Simulation summary

With r2SCAN meta-GGA, we obtain for Ti2Cu (space group I4/mmm) an electronic DOS in a window of about ±0.4 eV centered on the Fermi energy of 0.651 states/eV per atom. With DFT (PBE), we obtain for the V_{C}^{×} defect (next to 3 Ge and 1 Si) in Si2CGe (space group Pm) (simulation box of 32 atoms) an electronic DOS in a window of about ±0.4 eV centered on the Fermi energy of 0.155 states/eV per atom.